Computed values

Q: What does r2SCAN give for manganese on the hafnium site (MnHf) in hafnium tantalum carbide (HfTa2C3) in I4/mmm (1 in every 5 substituted)?
A: The ΔE_sub is 3.90 eV.